Simulation summary

the relaxation of a second structure type (r²SCAN) gives zinc-blende AlAs (F-43m) a DFT energy gap change upon transition to the B1 (rock-salt) phase of -1.81 eV and a change in volume ΔV/V0 upon conversion to the B1 (rock salt) phase of -20.6 %.